First-principles data

HSE06 run on TmTaO4 in No. 13 (remark: 4f levels left out) finished: calculated least direct gap = 6.20 eV
r²SCAN+rVV10 run on BaAgP in No. 194 finished: density = 5.95 g/cm³, energy above competing phases = -62 meV/atom, cohesive energy = 3.87 eV/atom
PBEsol+DMFT at 600 K, paramagnetic run on Cs2VAs2 in No. 72, double counting: following, kelvin: 600 finished: gap of the paramagnet by DMFT = 0.0 eV, paramagnet's largest lasting local moment along one axis by DMFT = 1.0 μB, largest instantaneous local moment along one axis by DMFT = 2.04 μB
PBEsol run on Ag2Pd3O8 in No. 8 finished: density = 6.90 g/cm³, states at Fermi level = 0.34 per eV per atom